Computed values

the step from cyclo[CH(O)CHCH₂CH₂CHCH]* and O* (initial state) to cyclo[CH(O)CHCHCH₂CHCH]* and OH* (final state) on the Rh(100) facet was studied in rev-vdW-DF2 (remark: not checked against measurements), where its reaction energy (each species adsorbed separately) equals -0.53 eV.

the splitting of adsorbed O₂ into 2 adsorbed oxygen atoms on the iridium (111) surface carrying 7.8 CO species per square nanometer (1.03 nm² of surface per periodic cell) was studied in r2SCAN+rVV10//rev-vdW-DF2 (remark: not checked against measurements), where its reaction energy (each species adsorbed separately) equals -2.33 eV.

Within rev-vdW-DF2, SiF₃I(ads) → SiF₂I(ads) + F(ads) on NiSi(010) (Ni/Si termination, b < a < c) (remark: not checked against measurements) is found to have a reaction energy (each species adsorbed separately) of -1.02 eV.

Within RPBE//r2SCAN+rVV10, the reaction SiCl3* + H* → SiCl2* + HCl(g) (elimination from an adsorbed fragment; the group's Cl leaves with the other site's H, and its Si atom bonds to that site) at the two atoms of one dimer (Ge-SiCl3 and Ge-H) on otherwise H-covered Ge(001)-2×1 (2.56 nm² cell) (remark: not checked against measurements) is found to have a reaction energy (to the separated products) of 1.56 eV, a reaction energy (to the adsorbed products, before desorption) of 1.68 eV and a desorption energy of the gaseous product of -0.12 eV.

The etch step (*O)SiF3 + ClF3(g) → *OClF2 + SiF4(g) (ClF3 breaking the last Si-O back bond; once the site has reacted with 2 HF) on α-cristobalite SiO₂(101) with a surface fluorine density of 4.9 nm⁻² (computational cell spanning 1.63 nm² in the surface plane) was studied in rev-vdW-DF2//r2SCAN+rVV10 (remark: not checked against measurements; other bonds change too), where its reaction energy (from the separated reactants to the separated products) equals -0.20 eV and its reaction energy (from the separated reactants to the adsorbed products, before desorption) equals -0.41 eV.

Within rev-vdW-DF2, the reaction AlH2(Cp)* → AlH2* + (Cp)* on Al/Ru-terminated RuAl(110) (remark: this method puts whole depositions too far uphill; an adsorbate's ring lies on the surface, and has nearly left its metal) is found to have a reaction energy (each species adsorbed separately) of 0.14 eV.

Within PBE0-D3(BJ) on r2SCAN+rVV10 geometries, the reaction Si-H + CH3OH → Si-OCH3 + H2 of one molecule with one Si-H bond in a-SiC:H (42 at.% H, Si₄₀C₄₄H₆₀) (representative 1.48 Å bond, attacked Si with 1 H, 1 C and 2 Si neighbours, leaving H with 1 Si neighbours) (remark: the same calculation in r2SCAN+rVV10 missed its lab check on reaction energies; the glass is a bond-switching model) is found to have a reaction energy (from the free gas and the empty glass, with the by-product removed to the gas, negative if favourable) of 0.32 eV.

Within rev-vdW-DF2//r2SCAN+rVV10, the etch step *TaCl2 + *Cl → TaCl3(g) (the Ta is an adatom, and takes Cl from the terrace) on Ta(110) with its terrace covered by 0.8 Cl per nm² (simulation cell with a 1.23 nm² cross-section parallel to the surface) (remark: not checked against measurements) is found to have a reaction energy (to the separated products) of 5.31 eV, a reaction energy (to the adsorbed product in its lowest form found) of 0.23 eV and a desorption energy of the gaseous product (from its lowest adsorbed form found) of 5.08 eV.